DFT results

[DFT-r2SCAN] TiO1.938Se0.062 (Pbca), random alloy: mean nearest neighbour distances (Ti–O) = 1.98 Å, mean nearest neighbour distances (Ti–Se) = 2.39 Å